Calculated properties

r2SCAN meta-GGA predicts that Cu₂Pd₈Mn (C2/m) has a ρ_calc of 10.88 g/cm3, an energy above the convex hull of competing phases of 14 meV per atom, a cohesion energy of 4.16 eV per atom and a N(EF) of 0.82 per eV per atom. r2SCAN meta-GGA gives NbNaK₂F₆ (I4/m) a ρ_calc of 3.34 g/cm3, an energy above the convex hull of competing phases of 40 meV per atom and a cohesion energy of 4.49 eV per atom. r2SCAN meta-GGA gives Al₂Co₆Fe₁₄MnCr (Pmm2) a ρ_calc of 7.56 g/cm3, a cohesion energy of 4.63 eV per atom and a N(EF) of 0.483 per eV per atom. r²SCAN+U predicts that Ba₃PdV₄P₈O₃₂ (P1) has a ρ_calc of 3.72 g/cm3 and an energy above the convex hull of competing phases of 26 meV per atom. r2SCAN meta-GGA gives Co₂As₂O₇ (P2₁/c) a ρ_calc of 5.04 g/cm3, an energy above the convex hull of competing phases of 50 meV per atom and a cohesion energy of 4.46 eV per atom. r²SCAN+rVV10 predicts that BaSb2Te4 (P63mc) has a ρ_calc of 5.88 g/cm3, an energy above the convex hull of competing phases of 97 meV per atom and a cohesion energy of 3.13 eV per atom. r²SCAN+rVV10 gives Al₂CdGeAs₄ (I4̄) a ρ_calc of 4.71 g/cm3, an energy above the convex hull of competing phases of 31 meV per atom and a cohesion energy of 3.48 eV per atom. r2SCAN meta-GGA gives W₁₁UAl₈O₄₈ (P2) a ρ_calc of 5.14 g/cm3 and a cohesion energy of 6.41 eV per atom. r²SCAN+rVV10 gives Al₁₉O₂₄ (R3̄) a ρ_calc of 3.79 g/cm3, an energy above the convex hull of competing phases of 131 meV per atom, a cohesion energy of 6.25 eV per atom and a N(EF) of 0.05 per eV per atom. r2SCAN meta-GGA gives PbNi₄Ta (P4/nmm) a ρ_calc of 11.28 g/cm3, a cohesion energy of 5.09 eV per atom and a N(EF) of 0.337 per eV per atom. r2SCAN meta-GGA gives Au₃Cu₆Si (C2/m) a ρ_calc of 12.35 g/cm3, an energy above the convex hull of competing phases of 44 meV per atom, a cohesion energy of 3.85 eV per atom and a N(EF) of 0.29 per eV per atom. r2SCAN meta-GGA predicts that Zn₂Hg₂Cu₂Ti₃ (I4/mmm) has a ρ_calc of 9.12 g/cm3, an energy above the convex hull of competing phases of 104 meV per atom, a cohesion energy of 2.93 eV per atom and a N(EF) of 0.44 per eV per atom. r2SCAN meta-GGA predicts that CoNi₇OSe₁₅ (P1) has a ρ_calc of 6.41 g/cm3, an energy above the convex hull of competing phases of 79 meV per atom and a cohesion energy of 3.57 eV per atom. r2SCAN meta-GGA gives Hf₂MnN₄ (Pnnm) a ρ_calc of 9.66 g/cm3, an energy above the convex hull of competing phases of 102 meV per atom, a cohesion energy of 6.33 eV per atom and a N(EF) of 0.17 per eV per atom. r2SCAN meta-GGA predicts that Zn₂CoTa (F4̄3m) has a ρ_calc of 11.37 g/cm3, a cohesion energy of 3.92 eV per atom and a N(EF) of 0.054 per eV per atom. r2SCAN meta-GGA gives cubic perovskite AgMgF3 (Pm-3m) a ρ_calc of 5.25 g/cm3, an energy above the convex hull of competing phases of 15 meV per atom and a cohesion energy of 4.20 eV per atom. r2SCAN meta-GGA predicts that WRe2C2 (P63/mmc) has a ρ_calc of 17.40 g/cm3, an energy above the convex hull of competing phases of 26 meV per atom, a cohesion energy of 7.75 eV per atom and a N(EF) of 0.23 per eV per atom. r2SCAN meta-GGA gives Ca₂Na₃SbO₆ (Fddd) a ρ_calc of 3.96 g/cm3, an energy above the convex hull of competing phases of -32 meV per atom and a cohesion energy of 4.57 eV per atom. r²SCAN+rVV10 gives Rh₂Se₃ (R3̄) a ρ_calc of 7.58 g/cm3, an energy above the convex hull of competing phases of 59 meV per atom, a cohesion energy of 4.41 eV per atom and a N(EF) of 0.25 per eV per atom. r²SCAN+rVV10 predicts that LaK₂Sb₄O₁₂Cl (R3̄) has a ρ_calc of 4.61 g/cm3, an energy above the convex hull of competing phases of 7 meV per atom and a cohesion energy of 4.67 eV per atom. r²SCAN+rVV10 gives Cs2CuAl4Si2 (I4/mmm) a ρ_calc of 3.86 g/cm3, an energy above the convex hull of competing phases of 14 meV per atom, a cohesion energy of 3.51 eV per atom and a N(EF) of 0.23 per eV per atom. r2SCAN meta-GGA predicts that TiBa₃O₅ (I4/mcm) has a ρ_calc of 5.64 g/cm3, an energy above the convex hull of competing phases of -7 meV per atom and a cohesion energy of 5.94 eV per atom. r2SCAN meta-GGA gives Nb₄TaCu₁₅S₂₀ (R3m) a ρ_calc of 4.33 g/cm3, an energy above the convex hull of competing phases of 0 meV per atom and a cohesion energy of 4.48 eV per atom. r2SCAN meta-GGA predicts that Ta₂MgO₆ (P321) has a ρ_calc of 7.76 g/cm3, an energy above the convex hull of competing phases of 36 meV per atom and a cohesion energy of 6.93 eV per atom.